Calculated properties

Ca2Pd3AuSi4 (calcium palladium gold silicide) (No. 115), copper substitutional on gold, site fraction 1/4 by rVV10 => D(E) averaged from about 0.4 eV below to about 0.4 eV above EF 0.480 states/eV per atom
MgPt2Ga intermetallic (No. 69) by DFT-r2SCAN => D(E) averaged from about 0.4 eV below to about 0.4 eV above EF 0.226 states/eV per atom
La3Rh2In3 (P31m), Cd substituting for In, 1 in 9 by DFT-r2SCAN => D(E) averaged from about 0.4 eV below to about 0.4 eV above EF 0.695 states/eV per atom
Sr2Cu3Se2O2 (No. 139), neutral missing strontium atom, supercell of 36 atoms by DFT-HSE06 (remark: doubtful: a missing or small moment may come from starting with too little spin, or none) => D(E) averaged from about 0.4 eV below to about 0.4 eV above EF 0.281 states/eV per atom
Ti3Cu3O (titanium copper oxide) (No. 227), silver substitutional on titanium, site fraction 1/12 by DFT-r2SCAN => D(E) averaged from about 0.4 eV below to about 0.4 eV above EF 0.791 states/eV per atom
Pt3Te8 (platinum telluride) (No. 148), neutral missing tellurium atom (2-fold site), supercell of 33 atoms by DFT-r2SCAN => D(E) averaged from about 0.4 eV below to about 0.4 eV above EF 0.461 states/eV per atom
In4N2PAs (No. 156), neutral missing indium atom (next to 4 N), supercell of 32 atoms by DFT-r2SCAN => D(E) averaged from about 0.4 eV below to about 0.4 eV above EF 0.294 states/eV per atom
MgLa14Bi intermetallic (No. 123), neutral missing lanthanum atom (site 4 of 5), supercell of 32 atoms by DFT-HSE06 => D(E) averaged from about 0.4 eV below to about 0.4 eV above EF 1.175 states/eV per atom
BaSn2Ge2 (I4/mmm) by optB88-vdW => D(E) averaged from about 0.4 eV below to about 0.4 eV above EF 0.384 states/eV per atom
Ca2Zn3Al intermetallic (No. 194) by DFT-r2SCAN => D(E) averaged from about 0.4 eV below to about 0.4 eV above EF 0.353 states/eV per atom
Hf10In3Sb3 (hafnium indium antimonide) (No. 189) by N12 => D(E) averaged from about 0.4 eV below to about 0.4 eV above EF 0.663 states/eV per atom
ordered Ge1.5Si3.5C (No. 156) by GFN1-xTB (tight binding) => D(E) averaged from about 0.4 eV below to about 0.4 eV above EF 0.144 states/eV per atom
LaNb2Al4 intermetallic (No. 139) by r2SCAN+SOC => D(E) averaged from about 0.4 eV below to about 0.4 eV above EF 0.678 states/eV per atom
WMo7 (P4/mmm), neutral Mo-on-W antisite, 32-atom cell by DFT-r2SCAN => D(E) averaged from about 0.4 eV below to about 0.4 eV above EF 0.612 states/eV per atom
Hf5Si3 (P63/mcm), Sb substituting for Si, 1 in 12 by DFT-HSE06 => D(E) averaged from about 0.4 eV below to about 0.4 eV above EF 0.383 states/eV per atom
Sc2ZrAl5 intermetallic (No. 139) by DFT-r2SCAN => D(E) averaged from about 0.4 eV below to about 0.4 eV above EF 0.477 states/eV per atom
HfZrVS6 (hafnium zirconium vanadium sulfide) (No. 146), neutral missing hafnium atom, supercell of 36 atoms by r2SCAN+D3(BJ)-ATM (remark: doubtful: the average over energy may be far from the value at the Fermi level itself, and can even change the other way) => D(E) averaged from about 0.4 eV below to about 0.4 eV above EF 0.149 states/eV per atom
La3Ga3Al (P-1), Gd substituting for La (next to 4 Al and 7 Ga), 1 in 12 by HISS => D(E) averaged from about 0.4 eV below to about 0.4 eV above EF 0.384 states/eV per atom, spin polarisation near the Fermi level 6.36 %, total spin magnetic moment of the cell 8.597 μB, maximum atom-resolved spin moment 7.244 μB
InGaNAs (No. 25) by DFT-PBEsol => D(E) averaged from about 0.4 eV below to about 0.4 eV above EF 0.230 states/eV per atom
Ge5Si4C (Imm2), neutral Si vacancy (site 2 of 4), 50-atom cell by HISS (remark: doubtful: the average over energy may be far from the value at the Fermi level itself, and can even change the other way) => D(E) averaged from about 0.4 eV below to about 0.4 eV above EF 0.027 states/eV per atom
TiCu3Zn4 intermetallic (No. 123), neutral missing zinc atom, supercell of 32 atoms by HISS (remark: doubtful: the run may have ended in a false, metastable or unconverged electronic or spin state) => D(E) averaged from about 0.4 eV below to about 0.4 eV above EF 0.350 states/eV per atom
Pd2Sn intermetallic (No. 62), bismuth substitutional on tin, site fraction 1/8 by r2SCAN+D3(BJ)+SOC => D(E) averaged from about 0.4 eV below to about 0.4 eV above EF 0.363 states/eV per atom
MnAl12 intermetallic (No. 204), rhenium substitutional on manganese, site fraction 1/4 by WC => D(E) averaged from about 0.4 eV below to about 0.4 eV above EF 0.291 states/eV per atom
Sc2Rh4Cu2B (scandium rhodium copper boride) (No. 139), neutral scandium on the copper site, supercell of 36 atoms by DFT-HSE06 => D(E) averaged from about 0.4 eV below to about 0.4 eV above EF 0.176 states/eV per atom